First-principles data

| Formula | Symmetry | experimental value | Method | Result |
|---|---|---|---|---|
| Cl2 F1 Ti1 | I41md | - | r²SCAN+U+rVV10 | density 2.51 g/cm³; energy above competing phases 49 meV/atom |
| Cr4 K2 O13 | C2 | Cr4 K2 O13 (Pc): density 2.66 g/cm³ (X-ray density, X-ray diffraction) | r2SCAN | density 2.45 g/cm³; energy above competing phases 44 meV/atom; cohesive energy 4.61 eV/atom |
| Ge2 Hf3 Ir2 Ta1 | Amm2 | - | PBE | density 14.21 g/cm³; cohesive energy 6.82 eV/atom; states at Fermi level 0.86 per eV per atom |
| Co1 O6 Sb1 Sr2 | C2/m | - | PBE | density 5.84 g/cm³; energy above competing phases 77 meV/atom; cohesive energy 4.87 eV/atom |
| Be2 Co1 V1 | I4/mmm | - | r2SCAN | density 5.43 g/cm³; cohesive energy 4.34 eV/atom; states at Fermi level 0.56 per eV per atom |
| Ba4 Fe2 Mn2 O9 | C2 | - | r2SCAN | density 5.83 g/cm³; cohesive energy 5.25 eV/atom |
| rhodonite (CaMn4Si5O15) | - | density 3.6 g/cm³ (rhodonite, natural mineral) | r²SCAN+U | density 3.60 g/cm³; energy above competing phases -5 meV/atom |
| Ca2NiTcO6 | P21/c | - | r²SCAN+U | density 4.89 g/cm³; energy above competing phases 0 meV/atom; states at Fermi level 0.17 per eV per atom |
| YBiSe3 | Pna21 | - | r²SCAN+rVV10 | density 6.20 g/cm³; cohesive energy 4.27 eV/atom |
| PdPtSi | Pnma | - | r2SCAN | density 12.57 g/cm³; energy above competing phases -22 meV/atom; cohesive energy 5.56 eV/atom; states at Fermi level 0.18 per eV per atom |
| Cs6Fe4O9 | C2 | - | r²SCAN+rVV10 | density 5.00 g/cm³; energy above competing phases 13 meV/atom; cohesive energy 4.38 eV/atom |
| LiCH3 | I-43m | - | r2SCAN | density 0.83 g/cm³; energy above competing phases 99 meV/atom; cohesive energy 3.46 eV/atom |
| I4 O12 Sn1 | P-1 | - | r²SCAN+rVV10 | density 5.21 g/cm³; energy above competing phases 4 meV/atom; cohesive energy 3.14 eV/atom |
| K5 Ni1 O8 Si2 | Cc | - | r²SCAN+U | density 2.65 g/cm³; energy above competing phases 66 meV/atom |
| Ag1 Ga1 S1 Se1 | I212121 | - | PBE | density 5.03 g/cm³; energy above competing phases 5 meV/atom; cohesive energy 3.19 eV/atom |
| Ho3Mg3PtIn2 | P-62m | - | r2SCAN | density 7.75 g/cm³; energy above competing phases 19 meV/atom; states at Fermi level 0.65 per eV per atom |